## tetragonal Li2CuGa4 (space group No. 123)
DFT (r2SCAN) results
density: 5.53 g/cm3
formation energy ΔE_cp relative to the most competing phases: 113 meV per atom
cohesive energy (E_coh): 2.80 eV per atom
electronic DOS g(E_F): 0.30 per eV per atom

## hexagonal WN (tungsten mononitride) (space group No. 194)
DFT (r2SCAN) results
magnetization M: 0.00 Bohr magnetons per atom

## Mg6Hf9N16 (space group C2/m)
hybrid DFT (HSE06) results
ΔH_f: -1.57 eV per atom

## Sr2GdOsO6 (space group C2/m)
hybrid DFT (HSE06) results
theoretical band gap E_g: 2.16 eV